Computed values

Pd4SiP in I41/amd, (110) surface, 4.0 Å film | MS-PBEl | DOS within ~0.2 eV of EF 0.504 states/eV per atom
Ta3VW2 in #123, (1 1 0)-oriented surface, film thickness 6.8 Å | r2SCAN meta-GGA | DOS within ~0.2 eV of EF 1.158 states/eV per atom
Pd7In3 in C2/m, (110) surface, 7.8 Å film | MGGAC | DOS within ~0.2 eV of EF 0.392 states/eV per atom
TiZn3 in #194, (0001)-oriented surface, film thickness 8.5 Å | MS0 | DOS within ~0.2 eV of EF 0.681 states/eV per atom
PSiTa, (100)-oriented film, roughly 8 angstroms thick, using the ordered phase's crystallographic axes, outermost tantalum atoms replaced by niobium | mBEEF | DOS within ~0.2 eV of EF 0.363 states/eV per atom
CaRh2Y in #123, (1 1 0)-oriented surface, film thickness 9.5 Å | r2SCAN+D3(BJ)-ATM | DOS within ~0.2 eV of EF 0.642 states/eV per atom
Ga2HfZn2 in #63 | HSE06 hybrid DFT | DOS within ~0.2 eV of EF 0.262 states/eV per atom
Mg2Rh6C in Fm-3m, (111) surface, 18.1 Å film | HSE06 hybrid DFT | DOS within ~0.2 eV of EF 0.539 states/eV per atom
Ni2PtRu3 in #51, (1 0 0)-oriented surface, film thickness 3.7 Å | r2SCAN meta-GGA (remark: doubtful) | DOS within ~0.2 eV of EF 1.488 states/eV per atom
Au3Bi5Sb in P31m, (10-10) surface, 11.7 Å film | vdW-DF-cx | DOS within ~0.2 eV of EF 0.504 states/eV per atom
CrNTa in #157, (10-10)-oriented surface, film thickness 17.5 Å | GGA-PBEsol (remark: doubtful: a missing or small moment may come from starting with too little spin, or none) | DOS within ~0.2 eV of EF 0.758 states/eV per atom
BaPdSn3, (100)-oriented film, approximately 10 Å thick | r2SCAN meta-GGA (remark: doubtful) | DOS within ~0.2 eV of EF 0.407 states/eV per atom